Calculated properties

According to GAM, Ce on the Ti site (Ce_Ti) in K2NiF4-type strontium orthotitanate (1 in every 5 substituted) (remark: doubtful: it includes the strain energy of another functional's geometry) has a substitution energy of 1.31 eV.